DFT (r2SCAN) predicts that Cl2H4LuS4Y in Pm, No. 6 has a mass per unit volume of 3.482 g/cm3, an avg. NN distance rNN of 1.812 Å, a cell parameter a of 7.492 Å, a unit-cell parameter b of 3.831 Å, a lattice parameter c of 7.965 Å and a lattice angle β of the conventional cell of 103.0 deg.

DFT (r2SCAN) gives C54 Al2Ru (-0.75% uniaxial strain along [010]) (remark: without LO-TO splitting) an ω_max(Γ) of 476 1/cm.

HSE06+D3(BJ) gives Ag2Ga2Se3Te in R3m a calculated electronic band gap of 0.00 eV.

DFT (r2SCAN) predicts that Cl6CrCsNa in P312, No. 149 has a net magnetization of 0.22 Bohr magnetons per atom.

DFT (LDA) predicts that AlB3P2Sb2 in Cmm2, No. 35 (at 3 GPa) has an average DOS within approximately ±0.2 eV of the Fermi level of 0.036 states/eV per atom.

DFT (LDA) predicts that CsRbS in P4_2/mmc, No. 131 has a volume per atom of 38.3 Å^3/atom.

r2SCAN+rVV10+SOC predicts that Hg2PbTe4Zn in Pmm2, No. 25 has a volume per atom of 35.2 Å^3/atom.

DFT-PBEsol predicts that AlCuMg in Imma, No. 74 (at 5 GPa) has a lowest Γ-point phonon frequency excluding acoustic modes (imaginary reported as negative) of 102.1 1/cm.

N12 gives Al3In3NP5 in P3m1, No. 156 (at 4.5 GPa) a volume per atom of 19.7 Å^3/atom.

DFT-PBEsol gives CdHgTe7Zn5 in R3m, No. 160 a lowest Γ-point phonon frequency excluding acoustic modes (imaginary reported as negative) of 17.76 1/cm.

DFT-PBEsol gives layered hexagonal MgMoN2 (at 3 GPa) a C33 of 554.0 GPa, a C44 of 188.9 GPa, a ν_VRH of 0.202, a longitudinal wave velocity of the polycrystalline aggregate of 9.191 km s⁻¹, a vt (polycrystal) of 5.614 km s⁻¹ and an elastic-constant Debye temperature TD of 873.0 K.

PBEsol+SOC gives MnPbRhTi in F-43m, No. 216 an average DOS within approximately ±0.2 eV of the Fermi level of 0.443 states/eV per atom.

DFT-PBEsol gives Ta2S5 in Cmmm an elastic-constant Debye temperature TD of 308.9 K.

DFT (r2SCAN) gives ditungsten carbide in Pnnm, No. 58 a volume per atom of 12.4 Å^3/atom.

Stillinger-Weber (force field) predicts that Cd2HgZnS4 in P-4m2 has a C44 of 32.96 GPa, a ν_VRH of 0.298, a longitudinal wave velocity of the polycrystalline aggregate of 4.522 km s⁻¹, a vt (polycrystal) of 2.424 km s⁻¹ and an elastic-constant Debye temperature TD of 281.2 K.

DFT (r2SCAN) predicts that PdZn3 in P6_3/mmc, No. 194 has a resistivity ρ at 300 K of 7.5 uOhm cm.